Calculated properties

Formula	Symmetry	System	Theory	E_strained − E_unstrained [meV atom⁻¹]	Half-trace of the in-plane stress tensor (compression negative) [GPa]
Hg₇O₃Cl₂	Pbcm	+1% isotropic strain within the (001) plane	r²SCAN	1.015	0.713
Hg₄ZnSeTe₄	I-4m2	(001) plane strained biaxially by +2%, remaining dimensions unchanged	GGA-PBEsol	7.209	1.756